| compound | case | theory | result |
|---|---|---|---|
| NbF5···CH3C(O)OH reactant complex on the gas-phase protonolysis pathway to Nb(CH3C(O)O)F4 + HF | singlet | ωB97X-D3(BJ) | H-F bond distance (bond that forms during the reaction) 1.64 Å; Mayer bond order of the new H–F bond made by the reaction 0.09 |
| reactant adduct in the vapor-phase protolysis step Ti(NH2)F3 + NH3 → Ti(NH2)2F2 + HF | singlet | ωB97X-D3(BJ) | H-F bond distance (bond that forms during the reaction) 2.74 Å; Mayer bond order of the new H–F bond made by the reaction 0.00 |
| transition state for the gas-phase protolysis reaction Nb(OH)F4 + H2O → Nb(OH)2F3 + HF | singlet path | ωB97X-D3(BJ) | forming H–F bond length 1.04 Å; Mayer bond order of the forming H-F bond 0.67 |